Calculations on the chromium vanadium nitride CrV3N4 (space group P-6m2, #187) (spin polarisation off) with DFT (PBE) yield an average volume per atom of 8.5 Å3/atom. Calculations on the lithium magnesium vanadium oxide LiMgVO4 (space group Cmcm, #63) with r2SCAN+U yield a magnetic moment of 0.00 μB per atom. With r2SCAN meta-GGA, we obtain for Mg4Sb2S (space group I-4m2, #119) a mass per unit volume of 3.31 g cm⁻³, a decomposition energy (negative if stable) of 74 meV/atom and an E_coh of 2.90 eV atom⁻¹. With r2SCAN+D4, we obtain for the bismuth bromide BiBr (space group C2/m, #12) a mass per unit volume of 6.75 g cm⁻³ and a decomposition energy (negative if stable) of 17 meV/atom. With r2SCAN meta-GGA, we obtain for Mg2Rh2Zn3Pb intermetallic (space group P6_3/mmc, #194) a magnetic moment of 0.00 μB per atom. With r2SCAN meta-GGA, we obtain for the lithium nickel oxide Li5NiO4 (space group C2/m, #12) a formation enthalpy of -1.74 eV atom⁻¹. Calculations on LiCaBi intermetallic (space group P6_3mc, #186) with r2SCAN+rVV10 yield a calculated min. direct gap of 1.15 eV. With HSE06 hybrid DFT, we obtain for Cs2NiSbAs (space group P21/m) a calculated min. direct gap of 1.70 eV.